When Cu3GeO4 (space group Pmn2_1) is calculated with r2SCAN, the rms displacement u_rms of O along [100] at T = 298 K is 0.090 Å, the rms vibrational amplitude of O in the b direction at 298 K is 0.091 Å and the rms thermal displacement of O atoms parallel to c at 298 K is 0.125 Å. When ZnGaAlTe4 (space group I-4) is calculated with r2SCAN+rVV10, the rms thermal displacement of Te atoms parallel to c at 298 K is 0.107 Å and the square root of the mean-square displacement (MSD) of Te along an axis normal to c at 298 K is 0.108 Å. We ran r2SCAN on CaPdIn2 (space group Cmcm) and found that its rms displacement u_rms of In along [100] at T = 298 K is 0.097 Å, its rms vibrational amplitude of In in the b direction at 298 K is 0.106 Å and its rms thermal displacement of In atoms parallel to c at 298 K is 0.090 Å. We ran r2SCAN+U on Cs2RbMn2F7 (space group I4/mmm) and found that its rms thermal displacement of Cs atoms parallel to c at 298 K is 0.119 Å, its square root of the mean-square displacement (MSD) of Cs along an axis normal to c at 298 K is 0.120 Å, its rms thermal displacement of Rb atoms parallel to c at 298 K is 0.120 Å, its square root of the mean-square displacement (MSD) of Rb along an axis normal to c at 298 K is 0.124 Å, its rms thermal displacement of Mn atoms parallel to c at 298 K is 0.093 Å and its square root of the mean-square displacement (MSD) of Mn along an axis normal to c at 298 K is 0.089 Å. When TlGeS2 (space group Pnma) is calculated with r2SCAN+rVV10, the rms displacement u_rms of S along [100] at T = 298 K is 0.139 Å, the rms vibrational amplitude of S in the b direction at 298 K is 0.141 Å and the rms thermal displacement of S atoms parallel to c at 298 K is 0.144 Å. When NdZnSbO (space group P4/nmm) is calculated with r2SCAN, the rms thermal displacement of Nd atoms parallel to c at 298 K is 0.090 Å, the square root of the mean-square displacement (MSD) of Nd along an axis normal to c at 298 K is 0.080 Å, the rms thermal displacement of Zn atoms parallel to c at 298 K is 0.137 Å, the square root of the mean-square displacement (MSD) of Zn along an axis normal to c at 298 K is 0.121 Å, the rms thermal displacement of Sb atoms parallel to c at 298 K is 0.104 Å and the square root of the mean-square displacement (MSD) of Sb along an axis normal to c at 298 K is 0.109 Å. When apatite-type Sr5V3O12Br is calculated with r2SCAN, the rms thermal displacement of Br atoms parallel to c at 298 K is 0.115 Å and the square root of the mean-square displacement (MSD) of Br along an axis normal to c at 298 K is 0.113 Å. We ran r2SCAN+U on MgNiO3 (space group R-3) and found that its rms thermal displacement of Mg atoms parallel to c at 298 K is 0.070 Å, its square root of the mean-square displacement (MSD) of Mg along an axis normal to c at 298 K is 0.067 Å, its rms thermal displacement of Ni atoms parallel to c at 298 K is 0.052 Å, its square root of the mean-square displacement (MSD) of Ni along an axis normal to c at 298 K is 0.049 Å, its rms thermal displacement of O atoms parallel to c at 298 K is 0.068 Å and its square root of the mean-square displacement (MSD) of O along an axis normal to c at 298 K is 0.065 Å. We ran r2SCAN on Ba5Tm8Zn4O21 (space group I4/m) and found that its rms thermal displacement of O atoms parallel to c at 298 K is 0.080 Å and its square root of the mean-square displacement (MSD) of O along an axis normal to c at 298 K is 0.081 Å. We ran r2SCAN on Ba3CaIrO6 (space group R-3c) and found that its rms thermal displacement of Ba atoms parallel to c at 298 K is 0.081 Å, its square root of the mean-square displacement (MSD) of Ba along an axis normal to c at 298 K is 0.082 Å, its rms thermal displacement of Ca atoms parallel to c at 298 K is 0.070 Å, its square root of the mean-square displacement (MSD) of Ca along an axis normal to c at 298 K is 0.079 Å, its rms thermal displacement of Ir atoms parallel to c at 298 K is 0.057 Å and its square root of the mean-square displacement (MSD) of Ir along an axis normal to c at 298 K is 0.061 Å. We ran r2SCAN+U+rVV10 on CaPbMnCl6 (space group P-31c) and found that its rms thermal displacement of Cl atoms parallel to c at 298 K is 0.180 Å and its square root of the mean-square displacement (MSD) of Cl along an axis normal to c at 298 K is 0.160 Å. When Zn2Ni3O8 (space group P6_3mc) is calculated with r2SCAN+U, the rms thermal displacement of Zn atoms parallel to c at 298 K is 0.079 Å, the square root of the mean-square displacement (MSD) of Zn along an axis normal to c at 298 K is 0.069 Å, the rms thermal displacement of Ni atoms parallel to c at 298 K is 0.063 Å, the square root of the mean-square displacement (MSD) of Ni along an axis normal to c at 298 K is 0.051 Å, the rms thermal displacement of O atoms parallel to c at 298 K is 0.078 Å and the square root of the mean-square displacement (MSD) of O along an axis normal to c at 298 K is 0.068 Å. We ran r2SCAN on CaIr2Ge2 (space group I4/mmm) and found that its rms thermal displacement of Ca atoms parallel to c at 298 K is 0.091 Å, its square root of the mean-square displacement (MSD) of Ca along an axis normal to c at 298 K is 0.089 Å, its rms thermal displacement of Ir atoms parallel to c at 298 K is 0.076 Å, its square root of the mean-square displacement (MSD) of Ir along an axis normal to c at 298 K is 0.060 Å, its rms thermal displacement of Ge atoms parallel to c at 298 K is 0.070 Å and its square root of the mean-square displacement (MSD) of Ge along an axis normal to c at 298 K is 0.068 Å. When Sr2Bi (space group I4/mmm) is calculated with r2SCAN+rVV10, the rms thermal displacement of Sr atoms parallel to c at 298 K is 0.118 Å, the square root of the mean-square displacement (MSD) of Sr along an axis normal to c at 298 K is 0.127 Å, the rms thermal displacement of Bi atoms parallel to c at 298 K is 0.097 Å and the square root of the mean-square displacement (MSD) of Bi along an axis normal to c at 298 K is 0.116 Å. We ran r2SCAN+rVV10 on Cs2HgPdCl6 (space group I4/mmm) and found that its rms thermal displacement of Cs atoms parallel to c at 298 K is 0.176 Å, its square root of the mean-square displacement (MSD) of Cs along an axis normal to c at 298 K is 0.169 Å, its rms thermal displacement of Hg atoms parallel to c at 298 K is 0.119 Å, its square root of the mean-square displacement (MSD) of Hg along an axis normal to c at 298 K is 0.135 Å, its rms thermal displacement of Pd atoms parallel to c at 298 K is 0.119 Å and its square root of the mean-square displacement (MSD) of Pd along an axis normal to c at 298 K is 0.113 Å. We ran r2SCAN+rVV10 on RbNa2Au3As2 (space group R-3m) and found that its rms thermal displacement of As atoms parallel to c at 298 K is 0.101 Å and its square root of the mean-square displacement (MSD) of As along an axis normal to c at 298 K is 0.128 Å.